Computed values

With rev-vdW-DF2, we obtain for Zn₄Sn₄Te₃Se₅ (space group Cmm2) (remark: doubtful) an average DOS within approximately ±0.4 eV of the Fermi level of 0.137 states/eV per atom.
Calculations on the point defect Ge_Ga (5-fold site) in Ga₃ZnLa (space group I4mm) (1 in 15) with HSE06 hybrid DFT yield an average DOS within approximately ±0.4 eV of the Fermi level of 0.228 states/eV per atom.